Cs2HgS2 (cesium mercury sulfide) [#55] (biaxial ε∥ = +2.4%, (010) plane) was studied in MACE-MPA-0 (machine-learned potential), where its volume per atom equals 40.2 A^3/atom.
Within DFT-PBEsol, sapphire (Al2O3) is found to have a me* of 0.38 m_0.